First-principles data

fluorite-type NbH2 in Fm-3m, -2.4% uniaxial strain along [001] by GGA-PBEsol → lowest zone-centre optic mode frequency (negative when imaginary) 1114 1/cm, ab-plane electron-phonon resistivity at 300 K 10.84 μΩ cm, e-ph resistivity at 300 K (I ∥ c) 13.13 μΩ cm, λ 0.409, conduction-electron mean free path at 300 K 7.446 nm